First-principles data

An O atom (bonded to O and 2 Hf of the surface) of adsorbed atomic O on amorphous HfO$_{2}$ bearing 6.7 fluorine atoms per square nanometer (at a coverage of 0.84/nm²) was studied in r2SCAN on r2SCAN+rVV10 geometries (remark: one small patch, and a learned potential made the glass; the surface is metastable, as it has a lower form; a bond of the surface opens), where its Bader charge of O (ground state) equals -0.66 e. Within r2SCAN on r2SCAN+rVV10 geometries, a surface O atom (bonded to 3 Al, and to Ti of the adsorbate; level with the adsorbate-free surface's top heavy atom; O-Al 1.83 to 2.09 Å, O-adsorbate Ti 1.98 Å; one of 2 alike) beside intact adsorbed TiI4 on clean α-Al$_{2}$O$_{3}$(0001) slab (at a coverage of 0.73/nm²) (remark: partly dissociated, with a bond stretched by over 18%; at best metastable, as a reacted form is lower) is found to have a Bader charge of O (ground state) of -1.52 e, a Bader charge of O (with the core hole, counting its charge) of -0.94 e and a range of the initial-state O 1s shifts over the like atoms (highest less lowest) of 0.16 eV. A Hf-for-In substitution complexed with a Ga-for-In substitution (HfIn–GaIn) in bixbyite diindium trioxide [Ia-3] (charge +1, on the In site with 6 O at 2.18 Å and the In site with 6 O at 2.13 to 2.23 Å, atom: O with 1 Hf at 2.06 Å, 1 Ga at 2.13 Å and 2 In at 2.28 to 2.29 Å, 2.1 Å from the defect) was studied in DFT (r2SCAN), where its Bader charge of O (ground state) equals -1.32 e and its change in the Bader charge of O (from the perfect crystal) equals -0.03 e. A surface O atom (bonded to H and Zr, and to Ta of the adsorbate; 0.8 Å above the adsorbate-free surface's top heavy atom) beside intact adsorbed Ta(NMe2)5 on hydroxylated (-111) surface of monoclinic ZrO$_{2}$ with 4.5 bridging OH groups per nm² (at a coverage of 0.75/nm²) was studied in r2SCAN on r2SCAN+rVV10 geometries (remark: at best metastable, as a reacted form is lower; a bond of the surface opens), where its Bader charge of O (ground state) equals -1.32 e and its Bader charge of O (with the core hole, counting its charge) equals -0.87 e. Within DFT (r2SCAN), a S-for-O substitution complexed with an Al-for-Si substitution (SO–AlSi) in alpha-quartz silicon(IV) oxide (charge state +3) is found to have a Bader charge of O (one atom 3.4 Å from the defect's centre) of -1.60 e, a Bader charge of O (one atom 3.5 Å from the defect's centre, the lower in value of 2 sorts there) of -1.65 e, a Bader charge of O (one atom 3.5 Å from the defect's centre, the higher in value of 2 sorts there) of -1.59 e, a Bader charge of O (mean over 2 atoms 3.6 Å from the defect's centre) of -1.60 e, a Bader charge of O (one atom 3.8 Å from the defect's centre) of -1.65 e and a Bader charge of O (one atom 4.2 Å from the defect's centre) of -1.60 e. Within DFT (r2SCAN), a Ti-for-Hf substitution complexed with a Mg-for-Hf substitution (TiHf–MgHf) in hafnium zirconate (HfZrO$_{4}$) [Pc] (ferroelectric orthorhombic phase with alternating (001) planes of Hf and Zr, q = -2) is found to have a Bader charge of O (one atom 0.9 Å from the defect's centre) of -1.21 e, a Bader charge of O (one atom 2.1 Å from the defect's centre) of -1.33 e, a Bader charge of O (one atom 2.4 Å from the defect's centre) of -1.36 e, a Bader charge of O (one atom 2.5 Å from the defect's centre) of -1.28 e, a Bader charge of O (one atom 2.6 Å from the defect's centre) of -1.31 e and a Bader charge of O (one atom 2.8 Å from the defect's centre) of -1.31 e. Within r2SCAN on r2SCAN+rVV10 geometries, a surface O atom (bonded to H and 2 La, and to Zr of the adsorbate; donating an H bond to O; 0.1 Å above the adsorbate-free surface's top heavy atom) beside the adsorbed product of the step O-H* + Zr(NEtMe)4 → O-Zr(NEtMe)3* + HNEtMe on La$_{2}$O$_{3}$(0001) (hexagonal, hydroxylated, 10.0 OH/nm²) (at a coverage of 0.83/nm²) (remark: one of several forms of this termination; the surface is metastable, as it has a lower form; the product may have lower forms) is found to have a Bader charge of O (ground state) of -1.35 e.